We ran r2SCAN, with faces that a learned potential relaxed and DFT didn't on MnBO3 (C2/c) and found that its formation energy of a 5 nm nanoparticle from MLIP-relaxed slabs (no DFT relaxation) is -2.249 eV per atom.
We ran r²SCAN on Lu2Cu2In (P4/mbm) and found that its V/N is 19.8 A^3/atom.